Simulation summary

crystal & space group & theory & formation energy per atom [eV atom⁻¹] \\
\hline
Sc6Ni2In & Immm & r2SCAN meta-GGA & -0.39 \\
gillardite (Cl$_2$Cu$_3$H$_6$NiO$_6$) & - & r2SCAN+U+rVV10 & -1.04 \\